Computed values

- Co<sub>2</sub>O<sub>3</sub>H<sub>3</sub>Br in C2/m: r²SCAN+U field gradient Vzz (Br) 4.21 ×10²¹ V/m², field gradient's asymmetry (Br) 0.00, quadrupole coupling size (Br) 31.4 MHz, highest NQR line (Br) 15.7 MHz
- Re<sub>3</sub>Sc<sub>2</sub>Si<sub>4</sub> in P4<sub>1</sub>2<sub>1</sub>2: r2SCAN mean Bader basin volume (Sc) 10.3 Å³, mean Bader basin volume (Re) 19.1 Å³, mean Bader basin volume (Si) 14.3 Å³
- CoLa<sub>5</sub>Sb<sub>2</sub> in Pbam: r²SCAN+rVV10 resistivity times mean free path along worst axis 72.8 ×10⁻¹⁶ Ω m²
- MgCu<sub>2</sub>O<sub>4</sub> in I4<sub>1</sub>/amd: HSE06 theoretical least direct gap 2.73 eV, theoretical band gap with spin-orbit coupling 2.47 eV
- Ir<sub>2</sub>RhZr<sub>4</sub> in R-3m: r2SCAN nearest neighbours (Zr–Ir) 2.77 Å, nearest neighbours (Zr–Rh) 2.84 Å
- CrNaK<sub>2</sub>Br<sub>6</sub> in P2<sub>1</sub>/c: r²SCAN+U+rVV10 site moments (Cr) 2.91 μB
- Ti3Rh2Au3 in P-62m: r2SCAN absorption of a small sphere in water (400 to 700 nm) 12 μm²/μm³, absorption of a small sphere in water (700 to 1350 nm) 4.1 μm²/μm³
- CuNi<sub>4</sub>Nb in F-43m: r2SCAN plasma frequency 2.39 eV, rms Fermi velocity 2.39 ×10⁵ m/s, resistivity times mean free path 22.0 ×10⁻¹⁶ Ω m²
- AmRaF<sub>5</sub> in C2/c: r2SCAN cohesive energy 5.23 eV/atom, density 7.95 g/cm³, formation energy with spin-orbit coupling -4.080 eV/atom
- CrMnMg<sub>30</sub>O<sub>32</sub> in P4/mmm: r²SCAN+U other spins edge below the valence band top 3.86 eV, other spins edge above the conduction band bottom 0.16 eV
- Au<sub>2</sub>RuSc<sub>3</sub> in P4/mmm: r2SCAN permittivity at 633 nm (ε1) -1.3, permittivity at 633 nm (ε2) 12
- Cu2AuZn in P4/mmm: r2SCAN elastic constant (C11) 183 GPa, elastic constant (C12) 132 GPa, elastic constant (C13) 132 GPa, elastic constant (C33) 178 GPa, elastic constant (C44) 64.9 GPa, elastic constant (C66) 61.2 GPa